First-principles data

According to r²SCAN, an O vacancy with added 2 F near the interface of amorphous HfO2 on amorphous In2O3 (2.0 Å into the amorphous HfO2 from interface 1) (remark: one site in one model; a lower structure may be missing; not checked against measurements) has an energy of reaction for passivation, atoms referenced to F2 molecules, Fermi energy at midgap of a-In2O3 (negative = exothermic) of -5.91 eV and an energy of the passivation reaction with 2 HF that releases H2 (negative = exothermic), EF at midgap of amorphous In2O3 of -0.27 eV.
At the r²SCAN level, an O vacancy with added 2 F near the interface of amorphous HfO2 on amorphous SiO2 (0.3 Å into the amorphous HfO2 from interface 1) (remark: one site in one model; a lower structure may be missing; not checked against measurements) shows an energy of reaction for passivation, atoms referenced to F2 molecules, Fermi energy at midgap of a-HfO2 (negative = exothermic) of -9.27 eV and an energy of the passivation reaction with 2 HF that releases H2 (negative = exothermic), EF at midgap of amorphous HfO2 of -3.64 eV.
According to HSE06, an O vacancy with added F near the interface of amorphous SiO2 on amorphous InGaZnO4 (model 2) (1.3 Å into the amorphous InGaZnO4 from interface 2) (remark: one site in one model; a lower structure may be missing; not checked against measurements) has an energy of reaction for passivation, atoms referenced to F2 molecules, Fermi energy at midgap of a-InGaZnO4 (negative = exothermic) of -3.10 eV and a ΔE of the reaction defect + HF → passivated defect + 1/2 H2 at EF = midgap of amorphous InGaZnO4 (ΔE < 0 exothermic) of -0.19 eV.
According to HSE06, V_O + F near the interface of a-HfO2 on a-InGaZnO4 (0.0 Å into the amorphous HfO2 from interface 1) (remark: one site in one model; includes a wider rearrangement of the stack; a lower structure may be missing; not checked against measurements) has an energy of reaction for passivation, atoms referenced to F2 molecules, Fermi energy at midgap of a-InGaZnO4 (negative = exothermic) of -2.30 eV and a ΔE of the reaction defect + HF → passivated defect + 1/2 H2 at EF = midgap of amorphous InGaZnO4 (ΔE < 0 exothermic) of 0.60 eV.
At the r²SCAN level, a complex of F with a Si dangling bond (back-bond atoms: Ge, O, Si) near the interface of HfO2/SiO2 on Si0.75Ge0.25(001) held at the in-plane lattice constant of Si (0.6 Å into the Si0.75Ge0.25 from interface 1, the upper (001) face of Si0.75Ge0.25 against SiO2) (remark: one site in one model; the site was built around H, so may be tight; a lower structure may be missing; not checked against measurements) shows a passivation reaction energy relative to F2 molecules, with the Fermi level at Si0.75Ge0.25 midgap (negative if exothermic) of -5.28 eV and a passivation reaction energy (negative if exothermic) from HF, releasing 1/2 H2 (Fermi level at mid-gap of Si0.75Ge0.25) of -2.46 eV.
According to HSE06, V_O + F near the interface of a-HfO2 on a-InGaZn4O7 (1.8 Å into the amorphous HfO2 from interface 1) (remark: one site in one model; the defect moves or rebonds away from this site; a lower structure may be missing; not checked against measurements) has an energy of reaction for passivation, atoms referenced to F2 molecules, Fermi energy at midgap of a-InGaZn4O7 (negative = exothermic) of -1.94 eV and a ΔE of the reaction defect + HF → passivated defect + 1/2 H2 at EF = midgap of amorphous InGaZn4O7 (ΔE < 0 exothermic) of 0.96 eV.
According to HSE06, V_O + F near the interface of a-Al2O3 on a-InGaZnO4 (0.7 Å into the amorphous InGaZnO4 from interface 2) (remark: one site in one model; a lower structure may be missing; not checked against measurements) has an energy of reaction for passivation, atoms referenced to F2 molecules, Fermi energy at midgap of a-InGaZnO4 (negative = exothermic) of -3.71 eV and a ΔE of the reaction defect + HF → passivated defect + 1/2 H2 at EF = midgap of amorphous InGaZnO4 (ΔE < 0 exothermic) of -0.81 eV.
According to HSE06, a near-interface Si DB (three Si back bonds) with extra F in HfO2/Si(001) (0.7 Å into the Si from interface 2, the lower (001) face of Si against HfO2) (remark: one site in one model; the site was built around H, so may be tight; a lower structure may be missing; the passivant also bonds to other atoms; not checked against measurements) has an energy change on passivation, with atoms exchanged with F2 molecules and the Fermi level at the centre of the silicon band gap (negative if energy is released) of -4.74 eV and a defect passivation energy with HF as the reactant and 1/2 H2 as the byproduct (Fermi energy at the center of the silicon bandgap, negative if exothermic) of -1.83 eV.
At the HISS level, V_O–2F complex near the interface of a-Al2O3 on a-InGaZn4O7 (0.7 Å into the amorphous Al2O3 from interface 1) (remark: one site in one model; includes a wider rearrangement of the stack; a lower structure may be missing; not checked against measurements) shows an energy of reaction for passivation, atoms referenced to F2 molecules, Fermi energy at midgap of a-InGaZn4O7 (negative = exothermic) of -5.22 eV and an energy of the passivation reaction with 2 HF that releases H2 (negative = exothermic), EF at midgap of amorphous InGaZn4O7 of 0.87 eV.
According to HSE06, an N dangling bond (backed by two Si) with added F near the interface of nitrided SiO2 on Si(001) (2.0 Å into the amorphous SiO2 from interface 2) (remark: one site in one model; the site was built around H, so may be tight; a lower structure may be missing; not checked against measurements) has an energy change on passivation, with atoms exchanged with F2 molecules and the Fermi level at the centre of the silicon band gap (negative if energy is released) of -1.08 eV and a defect passivation energy with HF as the reactant and 1/2 H2 as the byproduct (Fermi energy at the center of the silicon bandgap, negative if exothermic) of 1.83 eV.
At the HISS level, an O vacancy with added 2 F near the interface of Al2O3 on Al0.25Ga0.75N(0001) (1.1 Å into the amorphous Al2O3 from interface 2, the N face, (000-1), of Al0.25Ga0.75N against Al2O3) (remark: one site in one model; the defect moves or rebonds away from this site; not checked against measurements) shows a passivation reaction energy relative to F2 molecules, with the Fermi level at Al0.25Ga0.75N midgap (negative if exothermic) of -9.51 eV and a passivation reaction energy (negative if exothermic) from 2 HF, releasing H2 (Fermi level at mid-gap of Al0.25Ga0.75N) of -3.43 eV.
According to HISS, an As dangling bond (backed by two Ga and one In) with added F near the interface of Al2O3 on In0.5Ga0.5As(110) (1.0 Å into the In0.5Ga0.5As from interface 2, the lower (110) face of In0.5Ga0.5As against Al2O3) (remark: one site in one model; the site was built around H, so may be tight; a lower structure may be missing; the passivant also bonds to other atoms; not checked against measurements) has a passivation reaction energy relative to F2 molecules, with the Fermi level at In0.5Ga0.5As midgap (negative if exothermic) of -2.48 eV and a passivation reaction energy (negative if exothermic) from HF, releasing 1/2 H2 (Fermi level at mid-gap of In0.5Ga0.5As) of 0.56 eV.